- tetragonal O6Sr2TiZr [P4/mmm]: HSEsol theoretical bandgap 3.29 eV